formula  functional  remark  d(C–N) at the transition state for the bond being cleaved [Å]  absolute value of the transition-state imaginary frequency, frozen slab [cm⁻¹]  net atomic Bader charges summed over the adsorbate in the transition state [e]  zero-point energy correction to the forward activation energy [eV]
the reaction HCN* → CH* + N* on Al/Cu-terminated η2-CuAl(001) (axes b < c < a)  rev-vdW-DF2  the barrier may be too low, as DFT didn't follow the whole path  2.37  134  -2.81  -0.07